With r²SCAN, we obtain for BaBe2(AsO4)2 (space group P-3m1) a nearest neighbours (Be–O) of 1.57 Å, a nearest neighbours (As–O) of 1.64 Å and a nearest neighbours (Ba–O) of 3.04 Å.

Calculations on KCe2NbO6 (space group C2/m) with r2SCAN+U yield a nearest neighbours (Nb–O) of 1.84 Å, a nearest neighbours (Ce–O) of 2.35 Å and a nearest neighbours (K–O) of 2.60 Å.

Calculations on HfCoBC (space group P4/nmm) with r²SCAN yield a nearest neighbours (B–C) of 1.56 Å, a nearest neighbours (Co–B) of 2.02 Å and a nearest neighbours (Hf–C) of 2.19 Å.

Calculations on CaScNpO6 (space group P-31c) with r²SCAN yield a nearest neighbours (Np–O) of 2.01 Å, a nearest neighbours (Sc–O) of 2.10 Å and a nearest neighbours (Ca–O) of 2.41 Å.

Calculations on Rb2TcBr2Cl4 (space group I4/mmm) with r2SCAN+rVV10 yield a nearest neighbours (Tc–Cl) of 2.36 Å, a nearest neighbours (Tc–Br) of 2.52 Å and a nearest neighbours (Rb–Cl) of 3.56 Å.

Calculations on Au2Sn2Bi (space group P4/mbm) with r²SCAN yield a nearest neighbours (Au–Au) of 2.92 Å, a nearest neighbours (Au–Sn) of 2.97 Å and a nearest neighbours (Au–Bi) of 3.10 Å.

Calculations on Sr6Ir(CN2)2N3 (space group P21212) with r²SCAN yield a nearest neighbours (C–N) of 1.23 Å, a nearest neighbours (Ir–N) of 1.94 Å and a nearest neighbours (Sr–N) of 2.54 Å.

With r2SCAN+rVV10, we obtain for C4H10Cl3N2O2U (space group P-1) a nearest neighbours (H–O) of 0.98 Å, a nearest neighbours (H–C) of 1.09 Å, a nearest neighbours (N–C) of 1.15 Å, a nearest neighbours (H–Cl) of 2.13 Å and a nearest neighbours (U–O) of 2.46 Å.

With r2SCAN+rVV10, we obtain for Bi2CdF12 (space group P-1) a nearest neighbours (Bi–F) of 1.96 Å and a nearest neighbours (Cd–F) of 2.21 Å.

With r²SCAN, we obtain for Ca2GaIrO6 (space group P21/c) a nearest neighbours (Ir–O) of 1.93 Å, a nearest neighbours (Ga–O) of 1.95 Å and a nearest neighbours (Ca–O) of 2.30 Å.

With r2SCAN+rVV10, we obtain for C4H12AlF5N10 (space group Fdd2) a nearest neighbours (N–H) of 1.02 Å, a nearest neighbours (C–N) of 1.31 Å, a nearest neighbours (H–F) of 1.61 Å and a nearest neighbours (Al–F) of 1.79 Å.

With r²SCAN, we obtain for AgZn2Ga8 (space group C2/m) a nearest neighbours (Zn–Ga) of 2.59 Å, a nearest neighbours (Ga–Ga) of 2.61 Å and a nearest neighbours (Ag–Ga) of 2.64 Å.